With DFT-PBEsol, we obtain for orthorhombic ZrMo₂O₈ (Pmn2₁) (+2% uniaxial strain parallel to [010]) an elastic strain energy of 0.918 meV/atom and a σ_uniaxial (tensile > 0) of 0.793 GPa.
With mBEEF, we obtain for Cu7In (Fm-3m) a near-Fermi-level density of states (DOS, window half-width ≈ 0.2 eV) of 0.225 states/eV per atom.
Calculations on monoclinic Cs₂PbBr₄ (C2/m) (+2% biaxial strain parallel to (010)) with DFT-r2SCAN yield a maximum first-shell bond length around lead of 3.067 Å and a strain perpendicular to the (010) plane of -1.572 %.
With HISS, we obtain for hexagonal TiNi₂Si (P6₃/mmc) a calculated E_g of 0.0 eV.
Calculations on KAg2BiCl6 (R-3) with DFT-PBEsol (remark: doubtful) yield a harmonic average of the effective mass of holes over crystal directions of 3.244 m_e.
With MACE-MPA-0 (machine-learned potential), we obtain for Ca2AuGa3 (Cm) (remark: without LO-TO splitting) an ω_max(Γ) of 172 cm⁻¹.
With DFT (LDA), we obtain for rhombohedral CaYSe₂ (R3̄m) a calculated E_g of 0.0 eV.
With DFT-HSE06, we obtain for hexagonal RbBC (P6₃/mmc) (remark: doubtful: it includes the strain energy of another functional's geometry) a formation energy of 0.5 eV atom⁻¹.